MS-PBEl run on triclinic C₂₄H₁₆F₄I₂N₂ in P1̄, [010] axis strained uniaxially by +1.2% (remark: doubtful) finished: hole mass (harmonic mean over directions) = 3.109 m_e